Computed values

compound & symmetry & case & functional & result \\
\hline
Sn$_{2}$Ge$_{7}$Si$_{3}$ & P3m1 & +3% shear strain between [1-100] and [11-20] & PBEsol & strain energy E$_{s}$ 2.580 meV atom⁻¹; shear stress 0.984 GPa \\
HgMgGe$_{2}$As$_{4}$ & I$\bar{4}$ & +2.4% uniaxial strain along [001] & vdW-DF2 & strain energy E$_{s}$ 0.590 meV atom⁻¹; σ (uniaxial, tension positive) 0.795 GPa \\
Mg$_{3}$BN$_{3}$ (magnesium boron nitride) & P4/mmm & -0.8% biaxial strain in the (001) plane & r²SCAN & strain energy E$_{s}$ 1.448 meV atom⁻¹; half-trace of the in-plane stress tensor (compression negative) -2.505 GPa \\
InAlP2 & R3m & +3% biaxial strain in the (11-20) plane, other dimensions held & PET-OMat-S+D3(BJ) (machine-learned potential) & strain energy E$_{s}$ 21.89 meV atom⁻¹; half-trace of the in-plane stress tensor (compression negative) 4.814 GPa \\
VWRhPt & Pmmm & +4.5% shear strain between [100] and [001] & PET-OMat-S (machine-learned potential) & strain energy E$_{s}$ 14.81 meV atom⁻¹; shear stress 7.283 GPa \\
fluorite-type cobalt disilicide & Fm$\bar{3}$m & +2% biaxial strain in the (001) plane, other dimensions held & PET-OMAD-S (machine-learned potential) & strain energy E$_{s}$ 13.21 meV atom⁻¹; half-trace of the in-plane stress tensor (compression negative) 7.570 GPa \\
MgSiO$_{3}$ (magnesium metasilicate) & C2/m & +1.6% biaxial strain in the (001) plane & r²SCAN & strain energy E$_{s}$ 4.586 meV atom⁻¹; half-trace of the in-plane stress tensor (compression negative) 4.865 GPa \\
AlScCu$_{2}$Se$_{4}$ & I$\bar{4}$2m & +1.5% biaxial strain in the (001) plane, other dimensions held & PBEsol & strain energy E$_{s}$ 4.798 meV atom⁻¹; half-trace of the in-plane stress tensor (compression negative) 2.221 GPa \\
ordered Si$_{0.5}$Ge$_{0.5}$Cl$_{2}$ & Pmn2$_{1}$ & +3% biaxial strain in the (100) plane & PET-OMat-S+D3(BJ) (machine-learned potential) & strain energy E$_{s}$ 2.358 meV atom⁻¹; half-trace of the in-plane stress tensor (compression negative) 0.396 GPa \\
antifluorite dimagnesium carbide & - & +0.75% biaxial strain in the (110) plane & PET-OMat-S (machine-learned potential) & strain energy E$_{s}$ 0.752 meV atom⁻¹; half-trace of the in-plane stress tensor (compression negative) 1.195 GPa \\
SrKCO$_{3}$F & P$\bar{6}$m2 & -3% biaxial strain in the (0001) plane, other dimensions held & LDA & strain energy E$_{s}$ 15.85 meV atom⁻¹; half-trace of the in-plane stress tensor (compression negative) -6.222 GPa \\
Cd$_{3}$Mg$_{2}$SeTe$_{4}$ & R3m & +2.4% biaxial strain in the (10-10) plane, other dimensions held & r²SCAN & strain energy E$_{s}$ 10.63 meV atom⁻¹; half-trace of the in-plane stress tensor (compression negative) 2.026 GPa \\
Ag2CdSiS4 & Pmn21 & +1.6% biaxial strain in the (010) plane, other dimensions held & r²SCAN+D4 & strain energy E$_{s}$ 4.663 meV atom⁻¹; half-trace of the in-plane stress tensor (compression negative) 2.072 GPa \\
ordered Mg$_{0.5}$Zn$_{0.5}$Te & P$\bar{4}$m2 & -1.2% uniaxial strain along [001] & LDA & strain energy E$_{s}$ 0.441 meV atom⁻¹; σ (uniaxial, tension positive) -0.372 GPa \\
α-PbO2-type germania & Pbcn & +1.8% shear strain between [001] and [010] & rigid-ion Morse (force field) & strain energy E$_{s}$ 1.177 meV atom⁻¹; shear stress 2.218 GPa \\
TiGeO$_{4}$ & I$\bar{4}$m2 & -3.6% biaxial strain in the (110) plane, other dimensions held & PBEsol+U & strain energy E$_{s}$ 40.71 meV atom⁻¹; half-trace of the in-plane stress tensor (compression negative) -17.10 GPa \\